Calculated properties

PBEsol+U run on wolframite-type ScNbO4 in P2/c, no. 13, Ni-on-Sc substitution (Ni_Sc), 1 in 4 finished: total spin magnetic moment of the cell = 3 Bohr magnetons, largest local magnetic moment (spin contribution) = 2.015 Bohr magnetons
DFT (PBEsol) run on Gd2Ti2O7 in Fd-3m, N substituting for O (next to 4 Gd), 1 in 28 finished: total spin magnetic moment of the cell = 55 Bohr magnetons, largest local magnetic moment (spin contribution) = 6.824 Bohr magnetons
SCAN+rVV10 run on Al7N2As5 in Cm, Si substituting for As (site 3 of 3), 1 in 10 (remark: doubtful) finished: total spin magnetic moment of the cell = 0.251 Bohr magnetons, largest local magnetic moment (spin contribution) = 0.037 Bohr magnetons
DFT (PBEsol) run on KLiZnO2 in C2/m, no. 12, Fe-on-Zn substitution (Fe_Zn), 1 in 6 finished: total spin magnetic moment of the cell = 4.074 Bohr magnetons, largest local magnetic moment (spin contribution) = 3.129 Bohr magnetons
r2SCAN+D3(BJ) run on K2NaInSb2 in Cmce, no. 64, neutral In-site vacancy (V_In), 24-atom cell finished: total spin magnetic moment of the cell = 3 Bohr magnetons, largest local magnetic moment (spin contribution) = 0.340 Bohr magnetons
DFT (r2SCAN) run on CsGdMnSe3 in Cmcm, neutral Se vacancy (next to 1 Mn), 36-atom cell (remark: not the ground state) finished: total spin magnetic moment of the cell = 70 Bohr magnetons, largest local magnetic moment (spin contribution) = 6.795 Bohr magnetons
DFT (r2SCAN) run on Ti5Pt5Ge3Si2 in R3m, Au substituting for Pt (site 2 of 5), 6.67% Au (remark: doubtful) finished: total spin magnetic moment of the cell = 1 Bohr magnetons, largest local magnetic moment (spin contribution) = 0.432 Bohr magnetons
hybrid DFT (HSE06) run on Ga5P3As2 in Imm2, neutral Ga vacancy (next to 3 As and 1 P), 50-atom cell (remark: doubtful) finished: total spin magnetic moment of the cell = 1 Bohr magnetons